Computed values

compound & symmetry & system & functional & mass per unit volume [g/cm³] & energy of cohesion [eV/atom] \\
\hline
InGaSiO4 & P63 & no spin & r²SCAN & 4.25 & 5.20 \\
tetragonal Li₂CuTaSe₄ & P4̄2m & - & r²SCAN & 4.30 & 4.13 \\